Calculated properties

With r2SCAN, we obtain for N on O's site with added H near the interface of amorphous SiO2 on amorphous InGaZnO4 (1.1 Å into the amorphous InGaZnO4 from interface 2) (remark: one site in one model; shallow levels aren't counted; a charge that is stable in HSE06 wasn't tried in r2SCAN) a Fermi-level-independent charge state in the band gap of amorphous InGaZnO<sub>4</sub> of 0.00 e.